DFT results

DFT (LDA) run on ordered Hf₀.₅Zr₀.₁₂₅Ti₀.₃₇₅S₂ (P3̄m1) (remark: doubtful: it includes the strain energy of another functional's geometry) finished: E_mix (ref. HfZrS₄ and HfTiS₄, both P3̄m1) = 1.807 meV atom⁻¹